{"compound": "WMoSeS2Te", "system": "sheet, -0.8% uniaxial strain along a shortest lattice vector", "method": "GGA-PBEsol", "lattice parameter a [Å]": 3.238, "unit-cell parameter b [Å]": 5.640, "mean nearest-neighbour distance [Å]": 2.467, "distance between the outermost atomic planes [Å]": 3.445, "shortest center-to-vertex distance in the S coordination polyhedron [Å]": 2.394, "largest S–ligand distance in the first coordination shell [Å]": 2.420}